[HSE06@PBE] Ca3PF3 (Pm-3m): calculated band gap = 3.4 eV
[PBE+U] Eu8CoGa3 (P63mc): formation energy = -0.2 eV per atom